Simulation summary

* Mn2Pd3In [Cmmm]: r²SCAN minimum manganese–palladium bond distance d_min 2.69 Å, minimum palladium–indium bond distance d_min 2.76 Å